Calculated properties

Calculations on rhombohedral NdOF(0001) surface (No. 166) (film thickness 13.0 Å) with HISS yield a magnetic moment per atom of 1.00 μ_B/atom. Calculations on orthorhombic Pt3Pd5Ru (No. 44) with r²SCAN (remark: doubtful) yield a magnetic moment per atom of 0.00 μ_B/atom. Calculations on tetragonal PtCo2(110) surface (No. 139) (film thickness 3.7 Å) with r²SCAN yield a magnetic moment per atom of 1.49 μ_B/atom. With HSE, we obtain for orthorhombic Cr3CAs(110) surface (No. 63) (film thickness 5.6 Å) (remark: not the ground state) a magnetic moment per atom of 1.80 μ_B/atom. With rVV10, we obtain for tetragonal CoWZrSi2(100) surface (No. 119) (film thickness 7.5 Å) a magnetic moment per atom of 0.02 μ_B/atom. Calculations on monoclinic Rh3CoMg2Ca4 (No. 5) with r²SCAN yield a magnetic moment per atom of 0.13 μ_B/atom. With r²SCAN, we obtain for a (10-10) film of RbVBr3 (about 13 Å thick) a magnetic moment per atom of 0.60 μ_B/atom. With GGA-PBEsol, we obtain for the (100) surface of Fe5Co4Ge (C2/m) (5.7 Å film) a magnetic moment per atom of 1.90 μ_B/atom.